DFT results

Ag5CoO4 (space group Pmn21, orthorhombic) | PBE+U | net spin moment: 0.00 μ_B/atom
Sr2Cr3MnO8 (space group P21) | r2SCAN | net spin moment: 0.93 μ_B/atom
Ca2FePd2Sb4 (space group I4/mmm, tetragonal) | PBE | net spin moment: 0.00 μ_B/atom
Mn3IrN (space group P-4m2, tetragonal) | WC | net spin moment: 0.00 μ_B/atom